First-principles data

Formula & Space group & Functional & Shear modulus of elasticity [GPa] & Elastic modulus [GPa] & Poisson's ratio & Calculated density [g/cm^3] & Hydrostatic bulk modulus [GPa] & Universal anisotropy index A^U \\
\hline
Ni(UO$_2$)$_2$(PO$_4$)$_2$·12H$_2$O & P-1, triclinic & r²SCAN+U+rVV10 & 16.6 & 42.4 & 0.28 & 3.25 & 31.9 & 2.0 \\
Rb$_2$Co(H$_2$P$_2$O$_7$)$_2$·2H$_2$O & P-1, triclinic & r²SCAN+U & 12.6 & 32.1 & 0.28 & 2.77 & 22.6 & 2.4 \\
Hf2GaAs3 & P-4m2 & r2SCAN & 66.4 & 168 & 0.27 & 9.74 & 119 & 0.79 \\
Al$_2$Ca$_3$Ge$_4$ & C2/m, monoclinic & r2SCAN & 29.2 & 73.9 & 0.27 & 3.69 & 52.3 & 0.58 \\
CoCuMgO$_4$ & Imma, orthorhombic & r²SCAN+U & 74.8 & 199 & 0.33 & 5.10 & 192 & 0.90 \\
Ge$_6$Ni$_7$Sc$_4$ & Im-3m, cubic & r2SCAN & 69.4 & 178 & 0.29 & 7.00 & 138 & 0.06 \\
LaN$_3$V & P1, triclinic & r2SCAN & 44.2 & 117 & 0.32 & 5.33 & 107 & 0.45 \\
Mg6GaGe2 & Immm & r2SCAN & 39.2 & 94.0 & 0.20 & 3.05 & 51.9 & 0.01 \\
La$_4$MgSc & P4/mmm, tetragonal & r2SCAN & 18.6 & 45.5 & 0.23 & 5.16 & 27.4 & 3.1 \\
Nd2NiO4 & P42/ncm & r²SCAN+U & 52.3 & 140 & 0.34 & 7.41 & 145 & 4.2 \\
Ag$_2$BPd$_6$ & Fm-3m, cubic & r2SCAN & 42.1 & 116 & 0.38 & 10.8 & 157 & 0.40 \\
Co2VSi & Fm-3m & r2SCAN & 110 & 287 & 0.30 & 7.33 & 242 & 1.0 \\